DFT results

Crystal, Space group, Case, Theory, D(E) averaged from about 0.2 eV below to about 0.2 eV above EF [states/eV per atom], Mean magnitude of the group velocity on the Fermi surface [10⁵ m/s], Total energy per atom referenced to zero strain [meV/atom], Longitudinal stress in uniaxial tension (+) or compression (−) [GPa]
PtAg intermetallic, No. 187, +2.25% uniaxial strain parallel to [0001], WC, 0.397, 8.751, 4.735, 4.827